Computed values

crystal & symmetry & theory & remark & energy of mixing from Al4As3Sb and Al4P3Sb in the Cm structure [meV/atom] \\
\hline
Al$_{4}$AsP$_{2}$Sb & Cm & RPBE+D3(BJ) & doubtful: it includes the strain energy of another functional's geometry & -2.671 \\